First-principles data

With DFT (r2SCAN), we obtain for fluorite-type AuGa₂ a unit-cell parameter a of 6.101 Å. Measurements on AuGa2 (Fm-3m) find a = 6.07 Å (fluorite type (C1)).
With PBE+D3(BJ), we obtain for sulfur-site phosphorus (P_S) (site 8 of 8) in trigonal S8 Sn2 Ti1 Zr1 (space group P3m1) (x_P = 12.5%) a unit-cell parameter a of 3.598 Å, a c-axis lattice parameter of 22.45 Å, a mean distance between the dopant and its 3 nearest neighbours of 2.488 Å and a lattice volume change on a per-atom basis of -1.101 %.
Calculations on iodine-site selenium (Se_I) (site 3 of 6) in 6H-cadmium iodide (space group P3m1) (x_Se = 4.17%) with PBE+D3(BJ) yield a unit-cell parameter a of 4.221 Å, a c-axis lattice parameter of 20.46 Å, a mean distance between the dopant and its 3 nearest neighbours of 2.718 Å and a lattice volume change on a per-atom basis of -1.195 %.
Calculations on titanium-site niobium (Nb_Ti) in orthorhombic hafnium titanate (HfTiO₄) (space group Pmc2₁) (on 1 of 4 sublattice sites) with DFT (PBEsol) yield a unit-cell parameter a of 3.903 Å, a lattice parameter b of 9.283 Å, a c-axis lattice parameter of 6.225 Å, a mean distance between the dopant and its 5 nearest neighbours of 1.942 Å and a lattice volume change on a per-atom basis of 2.782 %.
Calculations on rhombohedral Ge9 P1 Si26 (space group R3m) with DFT (r2SCAN) yield a unit-cell parameter a of 11.62 Å and a c-axis lattice parameter of 19.04 Å.
With PBE+D3(BJ), we obtain for molybdenum-site aluminum (Al_Mo) in hexagonal Mo1 O2 S2 W1 (space group P6̄m2) (-1% biaxial strain in the (0001) plane (indexed on the ordered cell), 1 in 4) a unit-cell parameter a of 2.939 Å, a c-axis lattice parameter of 11.14 Å, a mean distance between the dopant and its 6 nearest neighbours of 2.037 Å and a lattice volume change on a per-atom basis of -1.412 %.
With DFT (PBEsol), we obtain for rhombohedral yttrium orthoaluminate (YAlO₃) (space group R3̄c) a unit-cell parameter a of 5.265 Å, a c-axis lattice parameter of 12.61 Å, a calculated density of 5.394 g cm⁻³, an average nearest-neighbor distance ⟨dNN⟩ of 1.959 Å and a min. internuclear distance of 1.893 Å. Experiment gives YAlO3 (perovskite, Pnma) a density of 5.35 g/cm³ (from unit-cell volume).
With DFT (PBE), we obtain for tau-boride Ti₃Co₂₀B₆ a unit-cell parameter a of 10.49 Å. As measured, it has a = 10.526 Å (298 K).